Q: What does r²SCAN+rVV10 give for Ga2Sc (001) (space group Cmcm, No. 63)?
A: The vacuum work function is 4.23 eV.

Task: estimate the DFT (r2SCAN) result for Nb6Ta2O (112) (space group I4/mmm, No. 139).
Answer: vacuum work function 3.83 eV

Task: estimate the DFT (r2SCAN) result for Ru2NbTi (111) (space group Cmmm, No. 65).
Answer: vacuum work function 3.85 eV

Q: What does DFT (r2SCAN) give for IrYO5 (100) (space group C2/c, No. 15)?
A: The vacuum work function is 6.21 eV.